{"compound": "Tl3ErSe3", "space_group": "R-3", "method": "HSE06 hybrid DFT", "remark": "4f levels left out", "calculated bandgap [eV]": 1.49}